Calculations on PbTe in P63/mmc with r2SCAN+rVV10 yield a minimum lead–tellurium bond distance d_min of 3.27 angstrom.
With r2SCAN+rVV10, we obtain for Ag4SbTe2 in C2 a minimum silver–tellurium bond distance d_min of 2.76 angstrom, a minimum silver–antimony bond distance d_min of 2.79 angstrom and a dNN(Ag–Ag) of 2.82 angstrom.
With r²SCAN, we obtain for TiPN3 in P-1 a minimum phosphorus–nitrogen bond distance d_min of 1.63 angstrom and a minimum titanium–nitrogen bond distance d_min of 1.89 angstrom.
With r²SCAN, we obtain for Ba2Sr2Cu in P4/mmm a minimum strontium–copper bond distance d_min of 3.14 angstrom, a minimum barium–copper bond distance d_min of 3.19 angstrom and a dNN(Ba–Ba) of 4.44 angstrom.
With r2SCAN+rVV10, we obtain for SbS8Cl3 in P-1 a dNN(S–S) of 2.05 angstrom and a minimum antimony–chlorine bond distance d_min of 2.39 angstrom.
With r²SCAN, we obtain for Sc3Ru3Ga2B in P-62m a minimum ruthenium–boron bond distance d_min of 2.31 angstrom, a minimum scandium–boron bond distance d_min of 2.54 angstrom and a minimum ruthenium–gallium bond distance d_min of 2.71 angstrom.
Calculations on ScHfGa2 in P4/mmm with r²SCAN yield a minimum hafnium–gallium bond distance d_min of 2.92 angstrom and a minimum scandium–gallium bond distance d_min of 2.94 angstrom.
With r²SCAN, we obtain for Y5In3 in P63/mcm a minimum yttrium–indium bond distance d_min of 3.16 angstrom.
Calculations on GeHTe in P-1 with r2SCAN+rVV10 yield a dNN(H–H) of 0.75 angstrom and a minimum germanium–tellurium bond distance d_min of 2.71 angstrom.
With r²SCAN, we obtain for LiAu2 in Cmcm a minimum lithium–gold bond distance d_min of 2.74 angstrom and a dNN(Au–Au) of 2.77 angstrom.
With r2SCAN+U, we obtain for Sr3Mn2TaO9 in P-3m1 a minimum manganese–oxygen bond distance d_min of 1.93 angstrom, a minimum tantalum–oxygen bond distance d_min of 1.97 angstrom and a minimum strontium–oxygen bond distance d_min of 2.70 angstrom.
Calculations on Pb8O5(AsO4)2 in C2/m with r²SCAN yield a minimum arsenic–oxygen bond distance d_min of 1.69 angstrom and a minimum lead–oxygen bond distance d_min of 2.19 angstrom.
Calculations on Y2ScVO6 in R3 with r2SCAN+U yield a minimum vanadium–oxygen bond distance d_min of 2.01 angstrom, a minimum scandium–oxygen bond distance d_min of 2.05 angstrom and a minimum yttrium–oxygen bond distance d_min of 2.23 angstrom.
Calculations on Ba2Rh3AuSn4 in P-4m2 with r²SCAN yield a minimum rhodium–tin bond distance d_min of 2.67 angstrom, a minimum gold–tin bond distance d_min of 2.74 angstrom and a minimum barium–rhodium bond distance d_min of 3.53 angstrom.
With r²SCAN, we obtain for Gd3Co11B4 in P6/mmm a minimum cobalt–boron bond distance d_min of 2.04 angstrom, a dNN(Co–Co) of 2.42 angstrom and a minimum gadolinium–cobalt bond distance d_min of 2.89 angstrom.
Calculations on YSiBO5 in P31 with r²SCAN yield a minimum boron–oxygen bond distance d_min of 1.44 angstrom, a minimum silicon–oxygen bond distance d_min of 1.60 angstrom and a minimum yttrium–oxygen bond distance d_min of 2.28 angstrom.
With r2SCAN+rVV10, we obtain for K3NdAc2Se6 in C2/m a minimum neodymium–selenium bond distance d_min of 2.99 angstrom, a minimum actinium–selenium bond distance d_min of 3.09 angstrom and a minimum potassium–selenium bond distance d_min of 3.30 angstrom.
Calculations on PdTi4S8 in R-3m with r²SCAN yield a minimum titanium–sulfur bond distance d_min of 2.43 angstrom and a minimum palladium–sulfur bond distance d_min of 2.57 angstrom.
With r²SCAN, we obtain for Y2Ga6Al in P-3m1 a dNN(Ga–Ga) of 2.62 angstrom, a minimum gallium–aluminum bond distance d_min of 2.63 angstrom and a minimum yttrium–gallium bond distance d_min of 3.11 angstrom.
With r2SCAN+rVV10, we obtain for CdGaAlSe3S in P1 a minimum aluminum–sulfur bond distance d_min of 2.26 angstrom, a minimum gallium–sulfur bond distance d_min of 2.30 angstrom, a minimum aluminum–selenium bond distance d_min of 2.39 angstrom and a minimum cadmium–sulfur bond distance d_min of 2.55 angstrom.
With r2SCAN+rVV10, we obtain for CuSbS3 in R-3 a minimum copper–sulfur bond distance d_min of 2.21 angstrom and a minimum antimony–sulfur bond distance d_min of 2.54 angstrom.
Calculations on TiNiAs in P-62m with r²SCAN yield a minimum nickel–arsenic bond distance d_min of 2.36 angstrom and a minimum titanium–arsenic bond distance d_min of 2.57 angstrom.
Calculations on MgAu8Sn2 in Immm with r²SCAN yield a dNN(Au–Au) of 2.84 angstrom, a minimum magnesium–gold bond distance d_min of 2.86 angstrom and a minimum gold–tin bond distance d_min of 2.88 angstrom.
With r²SCAN, we obtain for YCu6Zn6 in Immm a dNN(Cu–Cu) of 2.43 angstrom, a minimum copper–zinc bond distance d_min of 2.49 angstrom, a dNN(Zn–Zn) of 2.57 angstrom and a minimum yttrium–zinc bond distance d_min of 2.98 angstrom.